{"formula": "calcium molybdenum oxide Ca₂MoO₅", "sg": "No. 5", "xc": "PBEsol", "remark": "without LO-TO splitting", "highest Γ-point phonon frequency [cm^-1]": 800}
{"formula": "Ba2CdBi2", "sg": "Cmc21", "xc": "PET-OMat-S (machine-learned potential)", "remark": "without LO-TO splitting", "highest Γ-point phonon frequency [cm^-1]": 107}